Calculated properties

α-cristobalite SiO$_2$(101) terminated by 4.9 non-geminal single silanol groups per nm², reaction Hf-O-H* + SiCl4 → Hf-O-SiCl3* + HCl (next cycle's ligand exchange; following O-H* + HfCl4 → O-HfCl3* + HCl and then O-HfCl3* + H2O → O-HfCl2(OH)* + HCl and then O-HfCl2(OH)* + H2O → O-HfCl(OH)2* + HCl and then O-HfCl(OH)2* + H2O → O-Hf(OH)3* + HCl; the grafted Hf is bonded to one O and one OH of the surface), periodic surface cell, 1.63 nm² by ωB97M-V//r²SCAN+rVV10 (remark: r2SCAN+rVV10 missed its lab check on barriers) → saddle-point energy relative to the separated reactants -0.20 eV
reactant complex of the gas-phase ligand exchange Rh(hfac)(CO)2 + BH3 → RhH(CO)2 + BH2OC(CF3)(CHC(CF3)(O)), singlet; hfac: hexafluoroacetylacetonate by PBE0-D3(BJ)//ωB97X-D3(BJ) (remark: not checked against measurements) → H(298 K) − ΣH(free reactants, 298 K) -42.0 kJ mol⁻¹
wurtzite GaN (space group P63mc), Mn on Ga's site next to a vacancy of Ga, charge 0, spin 5/2, about Cs symmetry, nucleus: Mn with 4 N at 1.72 to 1.98 Å, part of the defect and with the most spin by HSE06 hybrid DFT (remark: may be spin-contaminated) → Voronoi spin population of the atom 3.189 electrons, s-projected spin magnetization within the atom's PAW sphere 0.020 electrons, local p-channel spin population (PAW-sphere projection) 0.037 electrons, atomic d spin population ρ$_d$ (PAW sphere) 3.066 electrons
cyclo[CCHCHCHCHCHCHCH] adsorbed on Al/Cu-terminated η2-CuAl(001) (axes b < c < a) by optB88-vdW//rev-vdW-DF2 (remark: the same calculation in rev-vdW-DF2 missed its lab check) → E$_{form}$ using CH$_4$ gas and H$_2$ gas as references 8.71 eV
protolytic ligand exchange Al(CH$_3$CH(CH$_3$)O)(CH$_3$)$_2$ + HI → Al(CH$_3$CH(CH$_3$)O)(CH$_3$)I + CH$_4$ in the gas phase by ωB97X-D3(BJ) → length of the reacting Al–C bond in the first reactant 1.95 angstrom, MBO of the reacting Al–C bond in reactant 1 1.08, Al Hirshfeld charge (first reactant) 0.61 e, length of the reacting H–I bond in the second reactant 1.61 angstrom, H-I Mayer BO (reacting bond, reactant 2) 0.99
ZnTe (F-43m) with Br replacing 3.12% of the Te atoms (5.6×10²⁰ cm⁻³), non-SOC calculation, ordered array of charge-neutral dopants, undoped r2SCAN+rVV10 cell parameters by r2SCAN meta-GGA (remark: the same calculation in HSE06 missed its lab check) → calculated bandgap shift of the undoped host with the same number of added electrons and a uniform compensating background -0.008 eV
pristine Co(0001), ordered monolayer of the amine C10H6F17N (R-NH2 → RNH2*, R = 1H,1H,2H,2H-perfluorodecyl), molecules packed at 3.81 per nm², 2 to a cell by optB88-vdW on rev-vdW-DF2 geometries (remark: not checked against measurements; uncertain by about 0.2 μB) → Δμ$_{spin}$ of the ferromagnetic slab (coated − uncoated) -0.4 μB per molecule
AlP (F-43m) with Ge on 3.12% of the P sites (7.6×10²⁰ cm⁻³), periodic array of neutral dopants, at the undoped r2SCAN lattice, site symmetry -43m, no spin-orbit coupling by TASK on r²SCAN geometries (remark: not checked against measurements; another form is close in energy, and other methods may prefer it; its carriers are neither clearly free nor bound; the valence band edge is ill-defined) → calculated mean energy of the minority-spin in-gap impurity band above the valence band maximum 0.30 eV, calculated minority-spin in-gap impurity band minimum (energy above the VBM) 0.03 eV, calculated upper limit of the minority-spin band of impurity gap states above the valence-band maximum (VBM) 0.47 eV, band filling of the minority-spin impurity states in the gap 67 %, Ge character of the minority-spin in-gap impurity band 34 %, degree of localisation of the minority-spin in-gap impurity band on the atoms neighbouring Ge 15 %
reactant adduct in the vapor-phase protolysis step W(OH)Br4 + H2O → W(OH)2Br3 + HBr, spin doublet by ωB97X-D3(BJ) → d(W–Br) for the bond broken by the reaction 2.47 angstrom, Mayer bond order for the tungsten–bromine bond that undergoes cleavage in the reaction 1.02, d(H–O) for the bond broken by the reaction 0.97 angstrom, Mayer bond order for the hydrogen–oxygen bond that undergoes cleavage in the reaction 0.93, r(W–O) for the bond made in the reaction 2.25 angstrom, Mayer bond order for the tungsten–oxygen bond established in the course of the reaction 0.43
interstitial O in non-crystalline In-Ga oxide of metal ratio In:Ga = 3:1, where the defect of charge 0 is a peroxide species, first O coordinated to Ga at 2.07 Å and In at 2.25 and 2.61 Å, second to In at 2.05 and 2.19 Å by HSE06 (relaxed in HSE06) (remark: a learned potential made the glass; not checked against measurements, and a related check on crystals missed; one site in one model; includes a lasting rearrangement of the glass) → (0/−2) transition level above the valence band 1.74 eV
amorphous ternary oxide containing indium and zinc in a mole ratio of 2 to 1, H atom (of a hydroxyl; nearest O at 0.978 and 2.09 Å; its O has In at 2.19 Å (which has 5 O), In at 2.28 Å (6 O), In at 2.32 Å (5 O)) at interstitial H (charge -1; as a hydroxyl; nearest metals In at 2.4 Å, In at 2.7 Å, In at 2.7 Å, In at 3.3 Å and In at 3.4 Å) by HSE06 on r²SCAN geometries (remark: such values missed their lab check, which had only other elements; a learned potential made the glass; it may ionize in a larger cell; metals trap two of the electrons, and in HSE06 such forms are almost never as stable as charge +1) → ²H C_Q 0.265 MHz, quadrupole asymmetry parameter η 0.04
gaseous Nb(NMe2)2, name: bis(dimethylamido)niobium by binary-encounter-Bethe (BEB) theory on G0W0 levels//ωB97X-D3(BJ) (remark: not checked against measurements) → electron-impact TICS at 8 eV 1.03 Å², electron-impact TICS at 10 eV 2.62 Å², electron-impact TICS at 12 eV 4.30 Å², electron-impact TICS at 15 eV 6.98 Å², electron-impact TICS at 20 eV 12.2 Å², electron-impact TICS at 30 eV 19.1 Å²
amorphous In-Zn oxide (In:Zn = 1:3), Zn atom (neighbours O at 1.95, 1.98 and 2.02 Å; H at 1.76 Å; nearest metal Zn at 2.90 Å; 1.76 Å from the defect) at an O vacancy holding two H (charge +2; as one H on metal and a hydroxyl; the missing O was bonded to 4 Zn; nearest metals Zn at 1.9 Å, Zn at 1.9 Å, Zn at 2.1 Å, Zn at 3.2 Å and Zn at 3.4 Å) by r2SCAN meta-GGA (remark: such values missed their lab check; a learned potential made the glass) → QCC C_Q for Zn-67 12.2 MHz, quadrupole asymmetry parameter η 0.65
wurtzite zinc oxide, silver–lithium complex (AgZn–LiZn), charge -1, spin 1/2, about Cs symmetry, nucleus: O with 3 Zn at 1.93 to 1.97 Å and 1 Ag at 2.09 Å, 2.09 Å from the atom with the most spin by HSE06 hybrid DFT → ¹⁷O principal hyperfine coupling constant (smallest in magnitude) 1.87 MHz, principal component of A(¹⁷O) with the second-largest magnitude 2.37 MHz, ¹⁷O A-tensor eigenvalue of largest magnitude -48.5 MHz, core contribution to the ¹⁷O Fermi contact term 13.9 MHz
bare rutile GeO2(110), ordered monolayer of the carboxylic acid C7H6O2 (R-COOH → RCOO* + H*, R = phenyl, H* on a surface anion), 4.2 molecules per nm², 3 per cell by rev-vdW-DF2 (remark: sensitive to the slab's thickness) → mean number of surface anchoring bonds 1.33 per molecule, average adsorbate–substrate bond length d(O–Ge) 2.00 angstrom
hafnium nitride (HfN) (space group Fm$\bar{3}$m), antimony diffusing by the vacancy mechanism, substituting for N, as a complex with a vacant N site by RPBE on r²SCAN geometries (remark: not checked against measurements) → solute–vacancy binding enthalpy at 0 K (positive when the pair is bound) 0.33 eV
GaAs(110) (clean surface), O atom (bonded to C) of intact adsorbed CO, adsorbate coverage of 0.74 per nm² by r²SCAN on r²SCAN+rVV10 geometries (remark: less sure, as electrons probably drifted into a level that the hole pulls down) → QTAIM charge of O in the presence of the core hole, including the hole's charge -0.67 e, adsorbate Bader electron gain in the core-hole state (overstates charge transfer) 0.80
aqueous reaction H15FSi10 (SMILES F[SiH]1[SiH]2[SiH2][SiH]3[SiH2][SiH]([SiH2]2)[SiH2][SiH]1[SiH2]3) + S(O)2(OH)(OOH) → H15FOSi10 (SMILES F[SiH]1O[SiH]2[SiH2][SiH]3[SiH2][SiH]([SiH2]2)[SiH2][SiH]1[SiH2]3) + H2SO4, un-ionized molecules at 1 M in pure water, without explicit solvation by DLPNO-CCSD(T)/CBS//B3LYP-D4 plus ωB97M-V/SMD solvation (remark: checked against only a few measurements) → ΔG of reaction (25 °C) -525.8 kJ mol⁻¹
H_i near HfO$_2$/In-terminated InP(001), 6.2 Å into the InP from interface 2, the lower cation-terminated (001) face of InP against HfO2, bonded to 1 P at charge +1, bonded to 1 In at charge -1 by HSE06 hybrid DFT (remark: one site in one model; a metastable level; its depth differs with its charge; this method missed its lab check; includes rebonding) → vertical charge transition level above the InP VBM (charge 0 → -1) 1.89 eV, lattice relaxation energy following the vertical 0 → -1 transition 0.95 eV, vertical charge transition level above the InP VBM (charge -1 → 0) 0.00 eV, lattice relaxation energy following the vertical -1 → 0 transition 0.94 eV, ΔQ (0/-1) 7.6 amu^½ Å
bixbyite indium oxide, titanium–oxygen complex (Ti$_{In}$–O$_{i}$), charge +2, spin 1/2, on the In site with 6 O at a mean 2.19 Å, about C1 symmetry, nucleus: In with 6 O at 2.13 to 2.24 Å, 4.94 Å from the atom with the most spin by HSE06 hybrid DFT (remark: the isotropic part lacks core polarization) → ¹¹⁵In hyperfine A-tensor eigenvalue with the smallest absolute value -4.47 MHz, indium-115 hyperfine tensor eigenvalue with the second-largest absolute value -5.77 MHz, largest-magnitude principal component of the indium-115 hyperfine interaction -5.89 MHz
wurtzite aluminum nitride, magnesium–hydrogen complex (Mg$_{Al}$–H$_{i}$), charge +1, spin 1/2, about Cs symmetry, nucleus: H with 1 N at 1.03 Å, part of the defect, 4.31 Å from the atom with the most spin by PBEsol on HSE06 geometries → isotropic hyperfine constant a of the ¹H nucleus -0.43 MHz, ¹H dipolar hyperfine coupling T (A∥ = a$_{iso}$ + 2T) 0.61 MHz, Voronoi spin population of the atom 0.000 electrons
bare buckled-dimer Ge(100)-p(2×2) surface, band of the symmetric Hf-N stretch of N bonded to two C and Hf (mixed with the rock of CH3 bonded to N; symmetric N-C stretch of CH3 bonded to N; one mode per cell) at the reacting site after the step Hf(NMe2)4 → Hf(NMe2)3* + NMe2*, supercell cross-section 1.3 nm² by rev-vdW-DF2 (remark: not checked against measurements; the product may have lower forms) → infrared band strength per cell for out-of-plane polarisation 4.9 km/mol
amorphous ternary oxide containing gallium and zinc in a mole ratio of 1 to 2, Zn atom (bonded to 3 O; to 4 O without the defect; 2.31 Å from the defect) at an O vacancy holding two H (charge +2; as one H on metal and a hydroxyl; the missing O was bonded to 1 Ga and 3 Zn; nearest metals Ga at 1.7 Å, Zn at 2.1 Å, Zn at 2.3 Å, Zn at 2.9 Å and Ga at 3.4 Å) by LAK on r²SCAN geometries (remark: such values missed their lab check; a learned potential made the glass) → QCC C_Q for Zn-67 47.6 MHz
wurtzite ZnO with 8.33% Na on the cation sublattice compensated by V_O on 4.17% of O sites, 0 GPa, one Zn$_{44}$Na$_4$O$_{46}$ quasirandom supercell, lowest of the unconstrained ferroelectric switching paths found, 48 formula units by r²SCAN+rVV10 (remark: not checked against measurements) → polarization switching barrier 49.8 meV per formula unit
amorphous HfO2 with 6.7 OH per nm², then modified (OH replaced by Cl: 1.7 per nm²), recoil ejection of Cl from the surface, kick along the outward normal to the Cl atom, which has 2 Cl-Hf bonds to the surface and lies 2.32 Å below the highest atom, 1.19 nm² cell at 0 K by r2SCAN meta-GGA (remark: a learned potential made the glass) → average Cl-Hf bond length to the surface before the kick 2.71 angstrom, Bader charge on the kicked Cl atom before the kick -0.73 e, mean Bader charge on the bonded Hf neighbors before the kick 2.62 e
clean Si-Co-Si trilayer-terminated CoSi$_2$(111), Cl atom (bonded to Si of the surface; one of 2 alike) of reacted NbCl5 (split into Cl3Nb (on Co and Si) and 2 × Cl (on Si)), adsorbate coverage of 0.91 per nm² by PBEsol ΔSCF on r²SCAN+rVV10 geometries (remark: not checked against measurements; other products may be lower) → ΔE$_B$(Cl 2p3/2) + Φ(adsorbate-free surface), relative to the average over 5 Cl bonded to Nb in gaseous NbCl$_5$ -2.34 eV
low-density amorphous InGaZnO$_4$ (5.53 g/cm³), O atom (bonded to 2 In and 2 Zn; 3.53 Å from the defect) at an O vacancy with one H 2.7 Å away (charge -1; as H on metal; the missing O was bonded to 1 Ga and 2 Zn; the metals nearest to the vacant site are Ga at 1.4 Å, Zn at 1.8 Å, Ga at 2.9 Å, Zn at 3.4 Å and Ga at 3.7 Å) by LAK on r²SCAN geometries (remark: such values missed their lab check; a learned potential made the glass; metals trap two of the electrons, and in HSE06 such forms are almost never as stable as charge +1) → C_Q(¹⁷O) -3.14 MHz
InGaZnO$_4$:Sb (R3m) at a doping concentration of 4.9×10²⁰ cm⁻³ (4% of Zn replaced), host crystal with unmixed Ga and Zn layers at its undoped r2SCAN lattice constants, regularly spaced neutral dopants on sites with mirror symmetry only, without spin-orbit effects by r2SCAN meta-GGA (remark: not checked against measurements) → doped-to-undoped band velocity ratio at the Fermi surface, corrected for supercell band folding 0.89, unfolded spectral weight at the Fermi level 89 %, fraction of the band's weight on antimony at the Fermi surface 2.2 %, replaced-atom character of the undoped band at the Fermi surface 0.3 %
amorphous ternary oxide containing gallium and zinc in a mole ratio of 1 to 1, O atom (bonded to 1 Ga and 3 Zn; 3.34 Å from the defect) at interstitial H (charge -1; as a hydroxyl; nearest metals Ga at 2.5 Å, Zn at 2.6 Å, Zn at 2.8 Å, Zn at 2.8 Å and Ga at 3.1 Å) by r2SCAN meta-GGA (remark: not checked against measurements; a learned potential made the glass; metals trap two of the electrons; includes a lasting rearrangement of the glass; without the cell's charged background, about 0.2 eV higher per unit of positive charge; with the core hole its sign may differ) → initial-state oxygen 1s core-electron binding energy minus its mean value in the film without defects 0.12 eV, initial-state contribution to the O 1s binding energy shift, referenced to the same atom with no defect present -0.32 eV
hydrogen interstitial near the heterointerface of an amorphous Y$_2$O$_3$ film on amorphous SiO$_2$, 3.7 Å from interface 1 in a-Y$_2$O$_3$, bonded to 1 O for q = +1 and to 3 Y for q = -1, E$_F$ at the VBM of a-Y$_2$O$_3$, relative to H$_2$ molecules by HSE06 hybrid DFT (remark: one site in one model; its depth differs with its charge; not checked against measurements) → formation energy of the defect with charge q = +1 -2.72 eV
amorphous In-Ga-Zn oxide (In:Ga:Zn = 2:1:3), Ga atom (neighbours O at 1.82, 1.85, 1.85 and 1.90 Å; nearest metal Zn at 2.89 Å; 4.85 Å from the defect) at an O vacancy with one H 3.0 Å away (charge 0; as H on metal; the missing O was bonded to 2 In and 2 Zn; the metals nearest to the vacant site are In at 1.8 Å, Zn at 2.1 Å, Zn at 2.1 Å, Zn at 2.5 Å and Zn at 3.4 Å) by HSE06 on r²SCAN geometries (remark: not checked against measurements; a learned potential made the glass; the structure isn't a minimum in HSE06; this method's Ga and In couplings were 30 to 70% too small in two measured radicals; the isotropic part lacks core polarization; this form is never the stable one in HSE06) → isotropic hyperfine coupling a$_{iso}$ of gallium-69 45.2 MHz, principal hyperfine parameter A$_{ii}$(⁶⁹Ga), smallest by absolute value 43.0 MHz, principal ⁶⁹Ga HFCC (middle in magnitude) 43.4 MHz, ⁶⁹Ga hyperfine tensor eigenvalue of greatest magnitude 49.1 MHz
(111) surface of diamond covered with hydrogen except at the reaction site, reaction H(g) + NH2* → NH* + H2(g) (abstraction by a radical) at a surface C atom, neighbouring C capped by H, 0.88 nm² simulation cell by HSE06-D3(BJ)//r²SCAN+rVV10 (remark: not checked against measurements) → binding energy before reaction (negative if bound) 0.00 eV, ΔE$_{rxn}$ from the separated reactants to the separated products -0.10 eV, pre-desorption reaction energy, from separated reactants to adsorbed products -0.17 eV, desorption energy of the volatile product 0.07 eV